With B2GP-PLYP-D3(BJ)//ωB97X-D3(BJ), we obtain for the gas-phase dissociative ionization e⁻ + ZnMe(iPr) → Zn(iPr)⁺ + CH3 + 2 e⁻ (remark: not checked against measurements) a thermodynamic threshold energy at 0 K of 9.62 eV. Calculations on the gas-phase dissociative electron attachment e⁻ + CH2ClBr → CH2Br⁻ + Cl with B2GP-PLYP-D3(BJ)//ωB97X-D3(BJ) (remark: not checked against measurements) yield a thermodynamic threshold energy at 0 K of 2.49 eV. Calculations on the gas-phase ion-pair formation e⁻ + SiCpH2 → SiCpH⁺ + H⁻ + e⁻ with PBE0-D3(BJ)//ωB97X-D3(BJ) (remark: not checked against measurements) yield a thermodynamic threshold energy at 0 K of 8.87 eV. With PBE0-D3(BJ)//ωB97X-D3(BJ), we obtain for the gas-phase dissociative ionization e⁻ + Ta(NtBu)(NMe2) → Ta(NtBu)⁺ + NMe2 + 2 e⁻ (remark: not checked against measurements; a ground state's spin is unsure) a thermodynamic threshold energy at 0 K of 10.43 eV. Calculations on the reaction Si(CF$_{3}$)$_{4}$(g) + e⁻ → Si(CF$_{3}$)$_{3}$(g) + CF$_{3}$⁻(g) with r²SCAN-D4//ωB97X-D3(BJ) (remark: not checked against measurements) yield a thermodynamic threshold energy at 0 K of 1.74 eV. With r²SCAN-D4//ωB97X-D3(BJ), we obtain for the gas-phase dissociative ionization e⁻ + Si(NMe2)(OMe) → Si(OMe)⁺ + NMe2 + 2 e⁻ (remark: not checked against measurements) a thermodynamic threshold energy at 0 K of 10.10 eV. Calculations on the gas-phase dissociative electron attachment e⁻ + MoF5(NHMe) → MoF5⁻ + NHMe with PBE0-D3(BJ)//ωB97X-D3(BJ) (remark: not checked against measurements) yield a thermodynamic threshold energy at 0 K of -1.07 eV. With B2GP-PLYP-D3(BJ)//ωB97X-D3(BJ), we obtain for the gas-phase ion-pair formation e⁻ + Al(hfac) → Al⁺ + hfac⁻ + e⁻ (hfac: hexafluoroacetylacetonato) (remark: not checked against measurements) a thermodynamic threshold energy at 0 K of 7.13 eV.